Computed values

Within DFT-HSE06, a regular Si-Si bond with added NH near the interface of SiO2 on Si(001) (z = 0.2 Å into amorphous SiO2, with z = 0 at interface 2) (remark: one site in one model; one charge is only metastable; a lower structure may be missing; this method missed its lab check) is found to have a thermodynamic transition level ε(+2/+1) relative to the Si valence band maximum of -0.16 eV, a thermodynamic transition level ε(+2/0) relative to the Si valence band maximum of -0.65 eV and a thermodynamic transition level ε(+1/0) relative to the Si valence band maximum of -1.14 eV. V_O near the Si2N2O/Si(001) interface (0.3 Å from interface 1 in a-Si2N2O, coordinated by 2 Si) was studied in HISS (remark: one site in one model; a metastable level in HSE06; includes a wider rearrangement of the stack; the carrier is trapped on other atoms nearby; the same calculation in HSE06 missed its lab check), where its thermodynamic transition level ε(+1/0) relative to the Si valence band maximum equals 0.15 eV. Within HISS, interstitial H in the HfO2/Si(001) interface region (0.7 Å into the amorphous HfO2 from interface 1, the upper (001) face of Si against HfO2, bonded to 1 O at charge +1, bonded to 1 Hf + 1 Si at charge -1) (remark: one site in one model; one charge is only metastable; its depth differs with its charge; the same calculation in HSE06 missed its lab check) is found to have a thermodynamic transition level ε(+1/-1) relative to the Si valence band maximum of 1.59 eV. Within HISS, an O vacancy near the interface of HfO2/SiO2 on Si(001) (0.1 Å into the amorphous HfO2 from interface 3, the second interface of SiO2 with HfO2, at a site bonded to 2 Hf + 1 Si) (remark: one site in one model; one charge is only metastable; the same calculation in HSE06 missed its lab check) is found to have a thermodynamic transition level ε(+1/0) relative to the Si valence band maximum of -0.83 eV. an O vacancy complexed with added nitrogen near the interface of a Si4O5N2 film with its Si(001) substrate (z = 0.3 Å into amorphous Si4O5N2, with z = 0 at interface 1) was studied in HISS (remark: one site in one model; the same calculation in HSE06 missed its lab check), where its thermodynamic transition level ε(+1/0) relative to the Si valence band maximum equals 0.04 eV and its thermodynamic transition level ε(0/-1) relative to the Si valence band maximum equals 0.32 eV.